Calculated properties

- YAlCO (P63mc): HSE06 volume 13.3 Å³ per atom